DFT results

Compound	System	Method	Remark	Singlet–triplet splitting ΔE_ST (singlet minus triplet, no ZPE) [eV]
gaseous Ru(CO)2(tBu-dad)	name: dicarbonyl(1,4-di-tert-butyl-1,4-diazabutadiene)ruthenium	ωB97M-V//ωB97X-D3(BJ)	the singlet is spin-contaminated, so the true gap is probably about twice this; a ground state's spin is unsure	0.01
gaseous MoCl3(NCMe)⁻	triplet, rearranged, anion of: (acetonitrile)trichloromolybdenum	r²SCAN-D4//ωB97X-D3(BJ)	the singlet is spin-contaminated, so the true gap may differ much	0.21